First-principles data

According to r²SCAN, H solute atom in the Σ9 (114)/[1-10] symmetric tilt GB of face-centred cubic Rh (ground-state interstitial site, Γ = 1/1.23 atoms/nm²) (remark: this method missed its lab check) has an energy of the segregated solute minus that of the solute on an interstitial site in bulk Rh of -0.21 eV.